| crystal | case | theory | remark | static permittivity along a | static permittivity along b | static permittivity along c |
|---|---|---|---|---|---|---|
| Ruddlesden-Popper Ca4Ti3O10 | stress-free, space group P21/c, the ideal Ruddlesden-Popper cell's axes a ≤ b, single domain at 0 K and fixed strain | r²SCAN+rVV10 with PBEsol's Born charges and ε∞ | this method missed its lab check; the Ruddlesden-Popper cell can't hold tilts that may lower it | 166 | 166 | 33.8 |
| perovskite compound PbSnO3 | SG R3c, relaxed to stress = 0, apc ≤ bpc ≤ cpc, 1 domain, 0 K, const. strain | LDA | not checked against measurements; the cell is polar, so this may be a frozen ferroelectric's response | 49.8 | 50.3 | 50.3 |